Simulation summary

HLE16 predicts that ScAsO3 (R3m) has an electron effective mass of 2.51 m₀.

r2SCAN gives SnHf₂ (P6₃/mmc, No. 194) a phonon contribution to the basal-plane electrical resistivity at room temperature of 54.82 uOhm cm, a phonon resistivity ρph parallel to c at room temperature of 20.90 uOhm cm, an EPC constant λ of 0.174 and an electron mean free path at room temperature of 11.64 nm.

MS1 predicts that Hg₅Se₂Te₃ (R3m, No. 160) has a volume per atom of 32.6 Å³ per atom.

r2SCAN gives NbTa₃ (Fm3̄m, No. 225) a volume per atom of 18.0 Å³ per atom.

r2SCAN gives strontium selenogallate (I422, No. 97) a relative permittivity εr (electronic contribution, averaged over directions) of 5.752, a direction-averaged n(0) of 2.398 and a birefringence Δn (ne − no) of 0.314.

CAM-B3LYP predicts that cubic diamond (carbon) (biaxial ε∥ = -2.4%, (110) plane) has a theoretical energy band gap of 8.37 eV. Experiment gives unstrained C (diamond, Fd-3m) a band gap of 5.5 eV (300 K).

AM05 predicts that CaSrO₂ (R3̄m, No. 166) (biaxial ε∥ = -3%, (112̄0) plane) has a theoretical energy band gap of 3.15 eV.

MACE-MPA-0 (machine-learned potential) predicts that AlFeMnMo (P4mm, No. 99) (biaxial ε∥ = +1.2%, (100) plane) has a volume per atom of 12.9 Å³ per atom.

PBEsol gives alpha-PtTi (under biaxial strain of +2% in the (001) plane, other dimensions fixed) a density of states N(E) averaged over approximately EF ± 0.2 eV of 1.050 states/eV per atom, a Fermi-surface average of vF of 3.237 10⁵ m/s, an E(ε) − E(0) of 18.26 meV/atom and an average in-plane stress (σxx + σyy)/2 (tensile > 0) of 9.055 GPa.

rSCAN predicts that hexagonal close-packed elemental ruthenium (ε_[112̄0] = +1.5%, uniaxial) has a density of states N(E) averaged over approximately EF ± 0.2 eV of 0.777 states/eV per atom and a Fermi-surface average of vF of 6.696 10⁵ m/s.

PBEsol+SOC gives L12 FeNi₃ (Pm3̄m, No. 221) (ε_[110] = -1%, uniaxial) a total magnetic moment per atom of 1.17 μ_B/atom. Experiment gives unstrained FeNi3 (Cu3Au type, Pm-3m) a saturation moment per atom of 1.2 μB (ordered, approximate).

LDA gives PbHf₂ (I4/mcm, No. 140) a volume per atom of 21.9 Å³ per atom.